| Compound | Space group | Functional | Highest polar longitudinal frequency [cm-1] |
|---|---|---|---|
| Ba₂CrMoO₆ | I4/mmm, #139 | r2SCAN+U and HSE06 | 740 |
| CaPd(BO₃)₂ | R3̄, #148 | r2SCAN | 1336 |
| MnInAlF₆ | P312, #149 | r2SCAN+U and HSE06 | 637 |
| BaPt2S3 | P41212 | r2SCAN | 427 |
| BaSrMgSbAs | Cmc2₁, #36 | r2SCAN and r2SCAN+rVV10 | 261 |
| Cs₂KMnF₆ | I4/mmm, #139 | r2SCAN+U and HSE06 | 597 |
| Ca₂VWO₆ | P2₁/c, #14 | r2SCAN+U and HSE06 | 715 |
| Zn2NF | Pna21 | r2SCAN | 809 |
| BaIrSbO₆ | P312, #149 | r2SCAN and HSE06 | 686 |
| Ga₂Si₂O₇ | C2/m, #12 | r2SCAN | 1302 |
| patronite vanadium tetrasulfide | - | r2SCAN+rVV10 and PBEsol+U | 566 |
| BiCu₂AlSe₄ | I4̄2m, #121 | r2SCAN and r2SCAN+rVV10 | 368 |
| Ca₅FeSi₆O₁₈ | P1̄, #2 | r2SCAN+U and HSE06 | 1134 |
| K₃ZnH₅ | I4/mcm, #140 | r2SCAN | 1558 |
| Mg₁₄MnCrO₁₆ | Pmmm, #47 | r2SCAN+U and HSE06 | 712 |
| ordered Ba₀.₅Sr₀.₂₅Ca₀.₂₅Se | P2/m, #10 | r2SCAN and r2SCAN+rVV10 | 218 |
| orthorhombic lanthanum ferrite | Pnma, #62 | r2SCAN+U and HSE06 | 650 |
| Sn(BF₄)F | Cc, #9 | r2SCAN and r2SCAN+rVV10 | 1213 |
| bismuth arsenate (BiAsO₄) | P2₁/c, #14 | r2SCAN | 899 |
| LaAgTeS | R3̄m, #166 | r2SCAN and r2SCAN+rVV10 | 282 |
| ZnAs2O4 | P21/c | r2SCAN and r2SCAN+rVV10 | 803 |
| BeCN₂ | I4̄m2, #119 | r2SCAN | 2307 |
| h-thulium orthoferrite | - | r2SCAN+U and PBEsol+U | 687 |
| Ca₃TeSe₂ | P3̄m1, #164 | r2SCAN and r2SCAN+rVV10 | 254 |
| selenium disulfide (SeS₂) | C2, #5 | r2SCAN and r2SCAN+rVV10 | 461 |
| takedaite (calcium orthoborate) | - | r2SCAN | 1370 |
| chalcopyrite MgSnSb₂ | - | r2SCAN and r2SCAN+rVV10 | 266 |
| Rb₂GeS₃ | C2/m, #12 | r2SCAN and r2SCAN+rVV10 | 466 |
| RbK₂Mn₂F₇ | I4/mmm, #139 | r2SCAN+U and HSE06 | 478 |
| Ba₂Zr₃S₈ | C2/m, #12 | r2SCAN and r2SCAN+rVV10 | 374 |
| DyZnPO | R-3m | r2SCAN | 568 |
| Co₃Fe(PO₄)₄ | Pm, #6 | r2SCAN+U and HSE06 | 1233 |